First-principles data

Within r2SCAN, RaAcS2 (R-3m) (face: (0 0 1), rich: Ra) is found to have a surface energy of the lowest termination of (001) at the Ra-rich limit of 0.42 J/m² and a work function of the lowest termination of (001) at the Ra-rich limit of 2.76 eV.
Zr3B2N2 (R-3m) was studied in r2SCAN, where its magnetic moment equals 0.00 μB/atom.